{"formula": "Ti2N", "sg": "P4/nmm, No. 129", "case": "spin-orbit: if heavy", "xc": "r2SCAN with the coupling to phonons", "r2SCAN electronic specific heat coefficient γ, including any spin-orbit correction [mJ/(mol K²)]": 4.38}
{"formula": "ordered ZnTe0.5Se0.5", "sg": "P-4m2, No. 115", "xc": "a model fitted to full electron-phonon transport (PBEsol, on bands fitted to HSE06's, with spin-orbit coupling)", "maximum n-type power factor (direction-averaged, from a model fitted to full matrix elements) [μW/(cm K²)]": 7.0}